Simulation summary

Calculations on tetragonal Ru2CoNiAl4 (P4/mmm) with GGA-PBEsol yield a ΔHf of -0.65 eV per atom.
With PET-OMat-S+D3(BJ) (machine-learned potential), we obtain for rhombohedral Na2PdBr6 (R-3) a ΔHf of -1.11 eV per atom.